Simulation summary

the study of a defect (r2SCAN+rVV10, against HSE06's band edges) predicts that a P_S center in (As4S5)(S8)3 in P1 has a mid-gap defect formation energy in the most favourable chemical-potential limit of 1.79 eV.
r2SCAN+rVV10 predicts that Bi31MoAs16SeS31 in Pm has a calculated density of 7.16 g/cc, an energy relative to competing phases of 42 meV per atom and a cohesive energy of 3.19 eV per atom.
r2SCAN+U gives Ca7BeMn8Te8O48 in P3 (remark: the magnetic order is undecided) a largest atomic magnetic moment of 2.61 μ_B, a magnetization of 0.00 T and an energy by which FM order is favored over the best competing order of -2 meV per magnetic atom.
r2SCAN+U+rVV10 gives a (1 1 0)-oriented CuTaO3 surface in C2/m a surface formation energy of 1.0 J/m^2.